DFT results

At the optB88-vdW//rev-vdW-DF2 level, the reaction Mo((CH3)3CN)2(N(CH3)2)2* → Mo(CH3C(CH2)(CH3)N)((CH3)3CN)(N(CH3)2)2* + H* on Mo(110) precovered with 9.1 O per nm² (in-plane cell area 1.75 nm²) (remark: the same calculation in rev-vdW-DF2 missed its lab check on clean surfaces' barriers; the layer rearranges into a higher form than its reference, and a lower one may exist) shows a transition-state energy relative to the adsorbed reactant of 1.37 eV. According to r2SCAN+rVV10//rev-vdW-DF2, the decomposition of surface-bound CH3CHCH to surface-bound CH2CHCH and hydrogen adatom on Cu(111) (remark: the same calculation in rev-vdW-DF2 missed its lab check) has a transition-state energy relative to the adsorbed reactant of 1.10 eV. According to rev-vdW-DF2, the reaction CH2N* → HCN* + H* on Si-terminated CoSi2(111) (remark: this method missed its lab check) has a transition-state energy relative to the adsorbed reactant of 1.20 eV. At the optB88-vdW//rev-vdW-DF2 level, the reaction Ru(CH2CHCHCH2)(PhEt)* → Ru(CH2CHCHCH)(PhEt)* + H* on Ru(0001) precovered with 3.8 NH per nm² (1.59 nm² cell, PhEt: ethylbenzene) (remark: the same calculation in rev-vdW-DF2 missed its lab check on clean surfaces' barriers) shows a transition-state energy relative to the adsorbed reactant of 0.61 eV, an E_TS − E(gas-phase reactant) of -1.42 eV and a change in apparent activation energy relative to the clean surface, both measured from the gas phase of 1.18 eV.